DFT results

We ran HSE06 on a (11-20)-oriented film of Br6 Ge1 Tl1 Y1 (ca. 14 Å thick, in the ordered crystal's own setting) and found that its computed energy band gap is 4.1 eV.
When the (010) surface of Sr3In4Ge2 (C2/m) (6.9 Å film) is calculated with WC, the E_vac − EF is 3.0 eV.
We ran HSE06 on a freestanding sheet of Re1 Se1 Te1 and found that its EA is 3.6 eV.
We ran r2SCAN on Co4 Ni5 (I4/mmm, tetragonal) and found that its magnetic moment per atom is 1.2 μ_B/atom.
When the (10-10) surface of IrCu3 (P63/mmc) (4.5 Å film) is calculated with r2SCAN, the avg. NN distance rNN is 2.505 angstrom, the vertical distance between the film's topmost and bottommost nuclei is 2.911 angstrom and the minimum atomic pair distance r_min is 2.498 angstrom.
When a freestanding sheet of Bi2 I2 S1 Se1 (Pm, monoclinic) (thickness 1 layer) is calculated with r2SCAN+rVV10, the hole effective mass mh* harmonically averaged over directions is 0.893 m_0.
When Ag1 Li1 Rb2 Te2 (P-4m2, tetragonal) is calculated with HSE06, the computed energy band gap is 2.1 eV.
We ran r2SCAN+D3(BJ)-ATM on the point defect Hf(Zr) in Au1 B2 Zr2 (Cmmm, orthorhombic) (on 1 of 12 sublattice sites) and found that its density of electronic states g(E) within roughly 0.4 eV on either side of the Fermi level is 0.443 states/eV per atom.
We ran rev-vdW-DF2 on a neutral Ta vacancy in TiTa2VSi8 (C2) (36-atom cell, from the pure elements) (remark: doubtful: it includes the strain energy of another functional's geometry) and found that its defect formation energy is 0.9 eV.
We ran HSE06 on O6 Rh1 Sc1 Sr3 (R-3c, rhombohedral) and found that its computed widest DOS gap near the Fermi level EF is 4.211 eV and its computed gap between the highest occupied and lowest unoccupied levels is 4.211 eV.
When Hf2 Mo1 Si2 (P4/mbm, tetragonal) is calculated with r2SCAN+SOC, the V/N is 17 Å³ per atom.
When Cd1 Se2 Sn1 (P4/mmm, tetragonal) is calculated with r2SCAN, the lattice parameter along the a axis is 4.141 angstrom and the lattice parameter c is 5.839 angstrom.
When a (11-20) film of KZrTe2 (about 8 Å thick (on the ordered crystal's own axes), with Cs for the outermost K) is calculated with HSEsol, the density of electronic states g(E) within roughly 0.2 eV on either side of the Fermi level is 0.379 states/eV per atom.
We ran r2SCAN on the (001) face of B1 Bi2 Sc4 (I4/mmm, tetragonal) (15.0 Å slab) and found that its E_vac − EF is 3.0 eV.
We ran PBEsol on the point defect Zr(Nb) in La1 Li3 Nb4 O12 (Im-3, cubic) (on 1 of 8 sublattice sites) and found that its density of electronic states g(E) within roughly 0.4 eV on either side of the Fermi level is 0.178 states/eV per atom.
When the neutral point defect Mo(Al) in Al1 Mo2 W1 (Fm-3m, cubic) (32-atom cell, chemical potentials of the pure elements) is calculated with LDA (remark: doubtful: it includes the strain energy of another functional's geometry), the defect formation energy is -0.4 eV.
We ran HSE06 on the (001) face of Au1 Cs1 Se2 Te1 (C2/c, monoclinic) (3.6 Å slab) and found that its computed direct gap Eg,dir is 2.677 eV.
When Ga1 Hg1 V1 Zn1 (Pmmm, orthorhombic) is calculated with r2SCAN+SOC, the V/N is 16 Å³ per atom.
We ran r2SCAN on the point defect Sn(In) (9-fold site) in Au1 Co1 In3 (P3m1, trigonal) (on 1 of 18 sublattice sites) and found that its lattice parameter along the a axis is 4.514 angstrom, its lattice parameter c is 5.543 angstrom, its average distance from the dopant site to its 9 nearest neighbors is 2.849 angstrom and its relative change in volume per atom is 0.130 %.
We ran PBEsol on Ba3 Ca1 Pd1 (R-3m, rhombohedral) and found that its density of electronic states g(E) within roughly 0.4 eV on either side of the Fermi level is 0.903 states/eV per atom.
We ran BEEF-vdW on a neutral O vacancy in AgNO3 (R-3c) (30-atom cell, from the pure elements) (remark: doubtful: it includes the strain energy of another functional's geometry) and found that its defect formation energy is 1.0 eV.
When the (100) face of Cu1 Hf1 Pd2 (I4/mmm, tetragonal) (7.9 Å slab) is calculated with HSE06, the density of electronic states g(E) within roughly 0.2 eV on either side of the Fermi level is 0.614 states/eV per atom.
We ran AM05 on the point defect Be(Mg) in Bi2 Cd1 Li2 Mg1 (P-4m2, tetragonal) (on 1 of 4 sublattice sites) (remark: doubtful: it includes the strain energy of another functional's geometry) and found that its ΔE_sub is 1.6 eV.
We ran MACE-MPA-0 (machine-learned potential) on CaCu3Ge4O12 (Im-3) and found that its V/N is 10 Å³ per atom.